DFT results

Task: estimate the rev-vdW-DF2 on r²SCAN+rVV10 geometries result for the reaction Sc-O + H2O → Sc-OH + H-O of one molecule with one Sc-O bond in Sc₂O₃ (amorphous) (at one 2.31 Å bond picked as typical, with the attacked Sc bonded to 7 O, and the leaving O to 4 Sc at angles of 90°, 100° and 132° to the bond) (remark: barely checked against measurements; a learned potential made the glass; other bonds change too; probably about 0.2 eV too low, to judge by coupled cluster on molecules; the search is unsure in glasses with a metal; a higher saddle may lie on the way).
Answer: barrier height ΔE‡ relative to the infinitely separated molecule and glass 1.82 eV

Task: estimate the ωB97M-V/SMD//B3LYP-D4 result for the reaction SiF₃-OSiH₃ + HF + HCl (aq, Si-O cleavage, SiO₂ cluster model) (3 further explicit waters, etchant at 1 mol/L, its parts already together, associative path) (remark: this method missed its lab check).
Answer: Gibbs free energy of the reactant complex relative to the separated reactants at 25 °C 23.2 kJ/mol, ΔG_TS1 referenced to the separate reactants (Si–F bond making and H transfer, T = 25 °C) 35.3 kJ/mol, ΔG for forming the first intermediate, an adduct, from the separate reactants at 25 °C 21.3 kJ/mol, free energy of intermediate 2 (an adduct) with respect to the isolated reactants at 25 °C 32.3 kJ/mol, Gibbs free energy of the third intermediate (adduct) relative to the separated reactants at 25 °C 13.5 kJ/mol and ΔG‡ of TS4 measured from the separated reactants at 25 °C (Si–O scission and H transfer) 39.9 kJ/mol